Simulation summary

formula  case  method  remark  result
a-InGaZnO₄ (6.9 OH/nm²)  reaction C6H6N* + H* → aniline at a full inhibitor layer of aniline (bound by aniline + OH* → C6H6N* + H2O; 4.3 per nm²), A = 1.16 nm² per cell  transition-state theory on HSE06-D3(BJ)//r²SCAN+rVV10  r2SCAN+rVV10 missed its lab check on layers' densities and losses; one patch of a glass that a learned potential made; the loss may only thin the layer; the slab has a lower form  log₁₀ of the net reaction rate per surface site (s⁻¹) at 150 °C, side reactions ignored -4.5; log₁₀ of the net reaction rate per surface site (s⁻¹) at 250 °C, side reactions ignored -1.1; log₁₀ of the net reaction rate per surface site (s⁻¹) at 350 °C, side reactions ignored 1.3; log₁₀ of the net reaction rate per surface site (s⁻¹) at 450 °C, side reactions ignored 3.0
bare W(110)  reaction HfCl4 → HfCl3* + Cl* at a full inhibitor layer of (dimethylamino)trimethylsilane (bound by SiMe3(NMe2) → SiC5H14N* + ½ H2; 2.0 per nm²), 1.48 nm² cell, gas at 10 Pa  transition-state theory on optB88-vdW//r²SCAN+rVV10  not checked against measurements; from a constrained structure, not a true saddle; the inhibitors move aside, over an unknown barrier; the product can fall back, so it assumes a further step that takes 1 s; the rate leaves out the wait in a deeper state, so may be far too fast; the top may be a constrained point on the way into the layer; with estimated vibrations  log₁₀ of the net reaction rate per surface site (s⁻¹) at 150 °C, side reactions ignored -1.5; log₁₀ of the net reaction rate per surface site (s⁻¹) at 250 °C, side reactions ignored -1.8; log₁₀ of the net reaction rate per surface site (s⁻¹) at 350 °C, side reactions ignored -3.6
amorphous HfO2 with 6.7 OH per nm²  reaction [C4H9O3P]H* + Hf(MeCp)2Me(OMe) → [C4H9O3P]Hf(MeCp)2(OMe)* + CH4 (Hf(MeCp)2Me(OMe) = methoxo(methyl)bis(methylcyclopentadienyl)hafnium) at a full inhibitor layer of butylphosphonic acid (bound by BuPO3H2 + OH* → PC4H10O3* + H2O; 3.3 per nm²), less one molecule per cell,, 1.19 nm² cell, gas at 10 Pa  transition-state theory on r²SCAN+rVV10  not checked against measurements; an unconfirmed saddle; one patch of a glass that a learned potential made; with estimated vibrations  log₁₀ of the net reaction rate per surface site (s⁻¹) at 150 °C, side reactions ignored -0.9; log₁₀ of the net reaction rate per surface site (s⁻¹) at 250 °C, side reactions ignored -1.0; log₁₀ of the net reaction rate per surface site (s⁻¹) at 350 °C, side reactions ignored -1.0
bare (100) face of TiN  reaction [C4H9S]* + MoCp2H2 → H* + [C4H9S]MoH(C5H5)2 (MoCp2H2 = bis(cyclopentadienyl)dihydridomolybdenum) at a full inhibitor layer of butanethiol (bound by BuSH → C4H9S* + ½ H2; 5.6 per nm²), less one molecule per cell,, supercell area 1.78 nm², p_gas = 10 Pa  transition-state theory on rev-vdW-DF2//r²SCAN+rVV10  not checked against measurements; a higher saddle may lie on the way; from a constrained structure, not a true saddle; other bonds change too; the reference layer relaxed to a lower form; with estimated vibrations  log₁₀ of the net reaction rate per surface site (s⁻¹) at 150 °C, side reactions ignored -29.4; log₁₀ of the net reaction rate per surface site (s⁻¹) at 250 °C, side reactions ignored -23.9; log₁₀ of the net reaction rate per surface site (s⁻¹) at 350 °C, side reactions ignored -20.2
bare Pt(111)  reaction [C5H6O2]H* + HfCl4 → [C5H6O2]HfCl3* + HCl at a full inhibitor layer of acetylacetone (enol) (bound by Hacac → C5H7O2* + ½ H2; 2.4 per nm²), 1.67 nm² cell, gas at 10 Pa  transition-state theory on optB88-vdW//r²SCAN+rVV10  not checked against measurements; with estimated vibrations  log₁₀ of the net reaction rate per surface site (s⁻¹) at 150 °C, side reactions ignored 3.6; log₁₀ of the net reaction rate per surface site (s⁻¹) at 250 °C, side reactions ignored 2.9; log₁₀ of the net reaction rate per surface site (s⁻¹) at 350 °C, side reactions ignored 2.4
a-Al₂O₃ (7.2 OH/nm²)  reaction O-H* + MoCl5 → O-MoCl4* + HCl at a full inhibitor layer of butyltrihydroxysilane (bound by Si(nBu)(OH)3 + OH* → SiC4H11O3* + H2O; 3.6 per nm²), less one molecule per cell,, supercell area 1.11 nm², p_gas = 10 Pa  transition-state theory on HSE06-D3(BJ)//r²SCAN+rVV10  not checked against measurements; a product has no bond to the surface, and might desorb; an unconfirmed saddle; one patch of a glass that a learned potential made; the reference layer relaxed to a lower form; the separated products may be too high; the slab has a lower form; with estimated vibrations  log₁₀ of the net reaction rate per surface site (s⁻¹) at 250 °C, side reactions ignored 4.1; log₁₀ of the net reaction rate per surface site (s⁻¹) at 400 °C, side reactions ignored 4.1; log₁₀ of the net reaction rate per surface site (s⁻¹) at 550 °C, side reactions ignored 4.0
Cu₂O(100) with 5.6 bridging OH per 100 Å² (model for the native oxide on copper)  reaction O-H* + Ru(EtCp)(dmpd) → O-Ru(dmpd)* + EtCpH (Ru(EtCp)(dmpd) = (2,4-dimethylpentadienyl)(ethylcyclopentadienyl)ruthenium), supercell area 1.43 nm², p_gas = 10 Pa  transition-state theory on HSE06-D3(BJ)//r²SCAN+rVV10  r2SCAN+rVV10 missed its lab check on sticking probabilities; a higher saddle may lie on the way; an upper limit; crowded by its periodic images; with estimated vibrations  log₁₀ of the net reaction rate per surface site (s⁻¹) at 150 °C, side reactions ignored -15.0; log₁₀ of the net reaction rate per surface site (s⁻¹) at 250 °C, side reactions ignored -11.8; log₁₀ of the net reaction rate per surface site (s⁻¹) at 350 °C, side reactions ignored -9.9; log₁₀ of the net reaction rate per surface site (s⁻¹) at 450 °C, side reactions ignored -8.6
a-SiO₂ (4.1 OH/nm²)  reaction O-H* + HfCp(NMe2)3 → O-Hf(C5H5)(NMe2)2* + HNMe2 (HfCp(NMe2)3 = (cyclopentadienyl)tris(dimethylamido)hafnium) at a full inhibitor layer of trimethoxy(propyl)silane (bound by Si(nPr)(OMe)3 + H* → SiC5H13O2* + CH4O; 2.8 per nm²), supercell area 1.45 nm², p_gas = 10 Pa  transition-state theory on HSE06-D3(BJ)//r²SCAN+rVV10  not checked against measurements; a higher saddle may lie on the way; a spectator ligand has slipped on or left its metal; no saddle was found; one patch of a glass that a learned potential made; the products lie above the transition state; the slab has a lower form; with estimated vibrations  log₁₀ of the net reaction rate per surface site (s⁻¹) at 150 °C, side reactions ignored -36.1; log₁₀ of the net reaction rate per surface site (s⁻¹) at 250 °C, side reactions ignored -30.0; log₁₀ of the net reaction rate per surface site (s⁻¹) at 350 °C, side reactions ignored -25.8
amorphous Si₃N₄ surface with 4.3 NH₂ nm⁻² and 4.3 NH nm⁻²  reaction RuO4 → RuO4* (in which the surface's Si-N bond parts) at a full inhibitor layer of benzotriazole (bound by benzotriazole + NH2* → C6H4N3* + NH3; 3.4 per nm²), supercell area 1.16 nm², p_gas = 10 Pa  transition-state theory on r²SCAN+rVV10  not checked against measurements; a structure isn't fully relaxed; from a constrained structure, not a true saddle; its edge-sharing tetrahedra may be unusually reactive; one patch of a glass that a learned potential made; the final products' energy is unknown; the slab has a lower form; with estimated vibrations  log₁₀ of the net reaction rate per surface site (s⁻¹) at 150 °C, side reactions ignored -32.2; log₁₀ of the net reaction rate per surface site (s⁻¹) at 250 °C, side reactions ignored -25.9; log₁₀ of the net reaction rate per surface site (s⁻¹) at 350 °C, side reactions ignored -21.6
amorphous TiO2 with 4.1 OH per nm²  reaction Ru(tmm)(CO)3 → Ru(tmm)(CO)2* + CO (Ru(tmm)(CO)3 = tricarbonyl(trimethylenemethane)ruthenium) at a full inhibitor layer of bis(dimethylamino)dimethylsilane (bound by SiMe2(NMe2)2 + H* → SiC4H12N* + C2H7N; 2.0 per nm²), less one molecule per cell,, 1.46 nm² cell, gas at 10 Pa  transition-state theory on ωB97M-V//r²SCAN+rVV10  not checked against measurements; one patch of a glass that a learned potential made; with estimated vibrations  log₁₀ of the net reaction rate per surface site (s⁻¹) at 150 °C, side reactions ignored -11.2; log₁₀ of the net reaction rate per surface site (s⁻¹) at 250 °C, side reactions ignored -9.2; log₁₀ of the net reaction rate per surface site (s⁻¹) at 350 °C, side reactions ignored -7.9
Ru(0001) (clean surface)  reaction Hf(OtBu)4 → Hf(OtBu)3* + OtBu* (Hf(OtBu)4 = tetrakis(tert-butoxo)hafnium) at a full inhibitor layer of ethanol (bound by EtOH → C2H5O* + ½ H2; 5.7 per nm²), supercell area 1.57 nm², p_gas = 10 Pa  transition-state theory on rev-vdW-DF2//r²SCAN+rVV10  not checked against measurements; from a constrained structure, not a true saddle; the final products' energy is unknown; the inhibitors move aside, over an unknown barrier; with estimated vibrations  log₁₀ of the net reaction rate per surface site (s⁻¹) at 150 °C, side reactions ignored -43.9; log₁₀ of the net reaction rate per surface site (s⁻¹) at 250 °C, side reactions ignored -36.5; log₁₀ of the net reaction rate per surface site (s⁻¹) at 350 °C, side reactions ignored -31.5
bare Mo(110)  reaction [O]* + Mo(CO)6 → [O]Mo(CO)5* + CO at a full inhibitor layer of butanoic acid (bound by nPrCOOH → C4H7O* + O* + ½ H2; 3.9 per nm²), 1.54 nm² cell, gas at 10 Pa  transition-state theory on rev-vdW-DF2//r²SCAN+rVV10  not checked against measurements; an unconfirmed saddle; the separated products may be too high; with estimated vibrations  log₁₀ of the net reaction rate per surface site (s⁻¹) at 150 °C, side reactions ignored -21.7; log₁₀ of the net reaction rate per surface site (s⁻¹) at 250 °C, side reactions ignored -18.2; log₁₀ of the net reaction rate per surface site (s⁻¹) at 350 °C, side reactions ignored -15.8
amorphous WO₃ slab with a surface OH density of 4.1 per nm², modeling the native oxide on tungsten  reaction O-H* + HfCp(NMe2)3 → O-Hf(C5H5)(NMe2)2* + HNMe2 (HfCp(NMe2)3 = (cyclopentadienyl)tris(dimethylamido)hafnium), supercell area 1.46 nm², p_gas = 10 Pa  transition-state theory on r²SCAN+rVV10  this method missed its lab check on sticking probabilities; an upper limit; no saddle was found; one patch of a glass that a learned potential made  log₁₀ of the net reaction rate per surface site (s⁻¹) at 150 °C, side reactions ignored 4.1; log₁₀ of the net reaction rate per surface site (s⁻¹) at 250 °C, side reactions ignored 4.1; log₁₀ of the net reaction rate per surface site (s⁻¹) at 350 °C, side reactions ignored 4.0; log₁₀ of the net reaction rate per surface site (s⁻¹) at 450 °C, side reactions ignored 4.0
bare C54-TiSi2(001)  reaction Hf(NMe2)4 → C8H23HfN4* + H* (by C-H scission; Hf(NMe2)4 = tetrakis(dimethylamido)hafnium) at a full inhibitor layer of butylphosphonic acid (bound by BuPO3H2 → PC4H10O3* + H*; 3.8 per nm²), less one molecule per cell,, 1.57 nm² cell, gas at 10 Pa  transition-state theory on r²SCAN+rVV10  not checked against measurements; assumes that the H is carried off; the slab has a lower form; with estimated vibrations  log₁₀ of the net reaction rate per surface site (s⁻¹) at 150 °C, side reactions ignored -9.3; log₁₀ of the net reaction rate per surface site (s⁻¹) at 250 °C, side reactions ignored -8.9; log₁₀ of the net reaction rate per surface site (s⁻¹) at 350 °C, side reactions ignored -8.6
Si(100)-(2×1), with one H on each dimer atom  reaction [C4H9O3P]H* + MoCl5 → [C4H9O3P]MoCl4* + HCl at a full inhibitor layer of butylphosphonic acid (bound by BuPO3H2 + H* → PC4H10O3* + H2; 5.1 per nm²), 1.18 nm² cell, gas at 10 Pa  transition-state theory on HSE06-D3(BJ)//r²SCAN+rVV10  not checked against measurements; a chelated product may be lower; from a constrained structure, not a true saddle; its electronic state is in doubt; the separated products may be too high; the true top may be higher; with estimated vibrations  log₁₀ of the net reaction rate per surface site (s⁻¹) at 250 °C, side reactions ignored -15.6; log₁₀ of the net reaction rate per surface site (s⁻¹) at 400 °C, side reactions ignored -12.2; log₁₀ of the net reaction rate per surface site (s⁻¹) at 550 °C, side reactions ignored -9.9
bare Cu(111)  reaction Hf(NMe2)4 → C8H23HfN4* + H* (by C-H scission; Hf(NMe2)4 = tetrakis(dimethylamido)hafnium) at a full inhibitor layer of 1-octanethiol (bound by OctSH → C8H17S* + ½ H2; 6.1 per nm²), 1.48 nm² cell, gas at 10 Pa  transition-state theory on r²SCAN+rVV10  not checked against measurements; a structure isn't fully relaxed; a surface atom is drawn up, over an unknown barrier; from a constrained structure, not a true saddle; its electronic state is in doubt; the final products' energy is unknown; with estimated vibrations  log₁₀ of the net reaction rate per surface site (s⁻¹) at 150 °C, side reactions ignored -58.1; log₁₀ of the net reaction rate per surface site (s⁻¹) at 250 °C, side reactions ignored -48.0; log₁₀ of the net reaction rate per surface site (s⁻¹) at 350 °C, side reactions ignored -41.2